| compound | method | shortest adatom–Ag bond length at the saddle point of the hop with the lowest activation energy [Å] | height above the topmost atom of the clean surface at the saddle point of the lowest-barrier hop [Å] | q_Bader(TS), lowest-barrier hop [e] | absolute value of the Hirshfeld-projected spin moment on the adatom, easiest-hop TS [μ_B] |
|---|---|---|---|---|---|
| individual Zn atom on the (111) surface of Ag | r2SCAN+rVV10 | 2.55 | 1.99 | 0.18 | 0.00 |